Computed values

SrTa2NbO6 [No. 71] | r2SCAN meta-GGA | occupied O p-band center: -6.35 eV